1. Ag2CdSnTe2Se2 (Fmm2, #42), electrons as charge carriers: HSE06 + SOC highest power factor over relaxation time (300 K) 1.8 ×10¹⁰ W/(m K² s), highest power factor over relaxation time (600 K) 6.6 ×10¹⁰ W/(m K² s), highest power factor over relaxation time (900 K) 14 ×10¹⁰ W/(m K² s)
2. Y3AlO6 (Cmc21), electrons: r2SCAN + SOC highest power factor over relaxation time (300 K) 12 ×10¹⁰ W/(m K² s), highest power factor over relaxation time (600 K) 22 ×10¹⁰ W/(m K² s), highest power factor over relaxation time (900 K) 24 ×10¹⁰ W/(m K² s)
3. In2TeSe4 (I4/m, #87), hole transport: HSE06 + SOC highest power factor over relaxation time (300 K) 42 ×10¹⁰ W/(m K² s), highest power factor over relaxation time (600 K) 60 ×10¹⁰ W/(m K² s), highest power factor over relaxation time (900 K) 64 ×10¹⁰ W/(m K² s)
4. CuAuGa2S4 (I-4, #82), hole transport: HSE06 + SOC highest power factor over relaxation time (300 K) 14 ×10¹⁰ W/(m K² s), highest power factor over relaxation time (600 K) 40 ×10¹⁰ W/(m K² s), highest power factor over relaxation time (900 K) 60 ×10¹⁰ W/(m K² s)